compound, symmetry, functional, remark, result
CdI2-type nickel(IV) oxide, -, r²SCAN+U+rVV10, -, "κL along a at 300 K (BTE, r2SCAN+U) 416.44 W/(m·K); lattice thermal conductivity along the b axis at 300 K (BTE, r2SCAN+U) 416.44 W/(m·K); lattice thermal conductivity along the c axis at 300 K (BTE, r2SCAN+U) 5.38 W/(m·K); r2SCAN+U BTE 4ph share of heat-carrying phonon scattering at T = 300 K 2.7 %; MFP above which phonons contribute half of κL at 300 K from the Boltzmann transport equation with r²SCAN+U 199.5 nm; directionally averaged isotopically pure lattice thermal conductivity κ_lat at 300 K from the Boltzmann transport equation with r²SCAN+U 340.46 W/(m·K)"
Ba1 Co1 O2, P3121, r²SCAN+U, without scattering by spins, "κL along a at 300 K (BTE, r2SCAN+U) 2.49 W/(m·K); lattice thermal conductivity along the b axis at 300 K (BTE, r2SCAN+U) 2.49 W/(m·K); lattice thermal conductivity along the c axis at 300 K (BTE, r2SCAN+U) 2.87 W/(m·K); r2SCAN+U Boltzmann-transport lattice thermal conductivity κl along the highest-κ direction at 300 K 2.87 W/(m·K); directionally averaged isotopically pure lattice thermal conductivity κ_lat at 300 K from the Boltzmann transport equation with r²SCAN+U 2.62 W/(m·K)"
Mg30 Mn1 O32 Zn1, P4/mmm, r²SCAN+U, without scattering by spins, "κL along a at 300 K (BTE, r2SCAN+U) 28.02 W/(m·K); lattice thermal conductivity along the b axis at 300 K (BTE, r2SCAN+U) 28.02 W/(m·K); lattice thermal conductivity along the c axis at 300 K (BTE, r2SCAN+U) 26.72 W/(m·K); r2SCAN+U Boltzmann-transport lattice thermal conductivity κl along the highest-κ direction at 300 K 28.02 W/(m·K); directionally averaged isotopically pure lattice thermal conductivity κ_lat at 300 K from the Boltzmann transport equation with r²SCAN+U 28.77 W/(m·K)"
Mg4 O5 V1, I4/m, r²SCAN+U, without scattering by spins, "κL along a at 300 K (BTE, r2SCAN+U) 33.12 W/(m·K); lattice thermal conductivity along the b axis at 300 K (BTE, r2SCAN+U) 33.12 W/(m·K); lattice thermal conductivity along the c axis at 300 K (BTE, r2SCAN+U) 34.32 W/(m·K); r2SCAN+U Boltzmann-transport lattice thermal conductivity κl along the highest-κ direction at 300 K 34.32 W/(m·K); directionally averaged isotopically pure lattice thermal conductivity κ_lat at 300 K from the Boltzmann transport equation with r²SCAN+U 35.25 W/(m·K)"
Ag2GaCrO4, P2/m, r²SCAN+U, without scattering by spins, "κL along a at 300 K (BTE, r2SCAN+U) 18.67 W/(m·K); lattice thermal conductivity along the b axis at 300 K (BTE, r2SCAN+U) 22.14 W/(m·K); lattice thermal conductivity along the c axis at 300 K (BTE, r2SCAN+U) 34.92 W/(m·K); r2SCAN+U Boltzmann-transport lattice thermal conductivity κl along the highest-κ direction at 300 K 36.56 W/(m·K); directionally averaged isotopically pure lattice thermal conductivity κ_lat at 300 K from the Boltzmann transport equation with r²SCAN+U 26.18 W/(m·K)"
cobaltous chromate, Cmcm, r²SCAN+U, without scattering by spins, "κL along a at 300 K (BTE, r2SCAN+U) 10.69 W/(m·K); lattice thermal conductivity along the b axis at 300 K (BTE, r2SCAN+U) 7.52 W/(m·K); lattice thermal conductivity along the c axis at 300 K (BTE, r2SCAN+U) 7.40 W/(m·K); r2SCAN+U Boltzmann-transport lattice thermal conductivity κl along the highest-κ direction at 300 K 10.69 W/(m·K); directionally averaged isotopically pure lattice thermal conductivity κ_lat at 300 K from the Boltzmann transport equation with r²SCAN+U 8.56 W/(m·K)"
Ba2U2O7, Imma, r²SCAN+U, without scattering by spins, "κL along a at 300 K (BTE, r2SCAN+U) 1.62 W/(m·K); lattice thermal conductivity along the b axis at 300 K (BTE, r2SCAN+U) 1.71 W/(m·K); lattice thermal conductivity along the c axis at 300 K (BTE, r2SCAN+U) 1.58 W/(m·K); r2SCAN+U Boltzmann-transport lattice thermal conductivity κl along the highest-κ direction at 300 K 1.71 W/(m·K); directionally averaged isotopically pure lattice thermal conductivity κ_lat at 300 K from the Boltzmann transport equation with r²SCAN+U 1.64 W/(m·K)"
Cr1 Er1 O6 Te1, P-31c, r²SCAN+U, without scattering by spins, "κL along a at 300 K (BTE, r2SCAN+U) 13.23 W/(m·K); lattice thermal conductivity along the b axis at 300 K (BTE, r2SCAN+U) 13.23 W/(m·K); lattice thermal conductivity along the c axis at 300 K (BTE, r2SCAN+U) 11.14 W/(m·K); r2SCAN+U Boltzmann-transport lattice thermal conductivity κl along the highest-κ direction at 300 K 13.23 W/(m·K); directionally averaged isotopically pure lattice thermal conductivity κ_lat at 300 K from the Boltzmann transport equation with r²SCAN+U 12.72 W/(m·K)"
Cr1 Ga1 Ni1 O4, P4122, r²SCAN+U, without scattering by spins, "κL along a at 300 K (BTE, r2SCAN+U) 47.05 W/(m·K); lattice thermal conductivity along the b axis at 300 K (BTE, r2SCAN+U) 47.05 W/(m·K); lattice thermal conductivity along the c axis at 300 K (BTE, r2SCAN+U) 46.37 W/(m·K); r2SCAN+U Boltzmann-transport lattice thermal conductivity κl along the highest-κ direction at 300 K 47.05 W/(m·K); directionally averaged isotopically pure lattice thermal conductivity κ_lat at 300 K from the Boltzmann transport equation with r²SCAN+U 47.79 W/(m·K)"
O24 P6 V4 Zn1, P-1, r²SCAN+U, without scattering by spins, "κL along a at 300 K (BTE, r2SCAN+U) 2.74 W/(m·K); lattice thermal conductivity along the b axis at 300 K (BTE, r2SCAN+U) 2.27 W/(m·K); lattice thermal conductivity along the c axis at 300 K (BTE, r2SCAN+U) 2.75 W/(m·K); r2SCAN+U Boltzmann-transport lattice thermal conductivity κl along the highest-κ direction at 300 K 3.07 W/(m·K); directionally averaged isotopically pure lattice thermal conductivity κ_lat at 300 K from the Boltzmann transport equation with r²SCAN+U 2.67 W/(m·K)"
YMn2O5, Pbam, r²SCAN+U, without scattering by spins, "κL along a at 300 K (BTE, r2SCAN+U) 8.01 W/(m·K); lattice thermal conductivity along the b axis at 300 K (BTE, r2SCAN+U) 11.02 W/(m·K); lattice thermal conductivity along the c axis at 300 K (BTE, r2SCAN+U) 13.73 W/(m·K); r2SCAN+U Boltzmann-transport lattice thermal conductivity κl along the highest-κ direction at 300 K 13.73 W/(m·K); directionally averaged isotopically pure lattice thermal conductivity κ_lat at 300 K from the Boltzmann transport equation with r²SCAN+U 10.96 W/(m·K)"
As6 Cu11 O26, P-1, r²SCAN+U, without scattering by spins, "κL along a at 300 K (BTE, r2SCAN+U) 1.87 W/(m·K); lattice thermal conductivity along the b axis at 300 K (BTE, r2SCAN+U) 1.79 W/(m·K); lattice thermal conductivity along the c axis at 300 K (BTE, r2SCAN+U) 2.12 W/(m·K); r2SCAN+U Boltzmann-transport lattice thermal conductivity κl along the highest-κ direction at 300 K 2.12 W/(m·K); directionally averaged isotopically pure lattice thermal conductivity κ_lat at 300 K from the Boltzmann transport equation with r²SCAN+U 1.92 W/(m·K)"